DFT results

r2SCAN meta-GGA gives Li3AgH4Se4 in P2 a cell volume per atom of 18.7 Å3/atom.
rigid-ion Morse (force field) gives ordered Sn0.5Si0.5O2 in I-4m2, tetragonal an elastic constant C44 of 10.36 GPa, a largest normal-mode wavenumber at the simulation cell's Brillouin-zone center of 874.0 cm^-1, a ν (Hill average) of 0.412, a polycrystalline longitudinal elastic wave velocity v_l of 7.000 km s⁻¹, a transverse sound velocity v_t of the polycrystalline aggregate of 2.709 km s⁻¹ and a Debye temperature Θ_D from the average sound velocity of 410.1 K.
TM gives Ti5V intermetallic in P-62m, hexagonal (remark: doubtful: it includes the strain energy of another functional's geometry) an E_f of 0.08 eV atom⁻¹.
MS-B86bl gives AuCO3 in R-3c an electronic DOS in a window of about ±0.4 eV centered on the Fermi energy of 0.501 states/eV per atom.
HSE06 hybrid DFT predicts that VPdPt in Pmmm (1 + 1 superlattice) has a calculated energy gap of 0.00 eV.
vdW-DF2 gives the barium strontium cobalt germanide BaSrCoGe in Pm, monoclinic (superlattice with a 2 + 2 repeat) (remark: doubtful: it includes the strain energy of another functional's geometry) an E_f of -0.23 eV atom⁻¹.
r2SCAN meta-GGA gives Cs2Au2TeSe in Amm2 (1 + 1 superlattice) an E_f of -0.85 eV atom⁻¹.
r2SCAN meta-GGA gives Cd2K2O4RbTl in P4mm, tetragonal (superlattice with a 1 + 1 repeat) a cell volume per atom of 22.3 Å3/atom.
DFT-LDA predicts that BaPtSnGe2 in I4mm has a cell volume per atom of 22.4 Å3/atom.
r2SCAN+rVV10 predicts that CrMnReTa4W in Pmm2, orthorhombic (superlattice with a 3 + 3 repeat) has an electronic DOS in a window of about ±0.4 eV centered on the Fermi energy of 0.561 states/eV per atom.
As measured, CdO (Fm-3m) has an optical gap of 2.3 eV. MS2 gives CdO (cadmium monoxide) in Fm-3m, cubic a calculated energy gap of 0.00 eV.
RPA@r2SCAN predicts that BaPb2 in P-3m1 has an E_f of -0.54 eV atom⁻¹.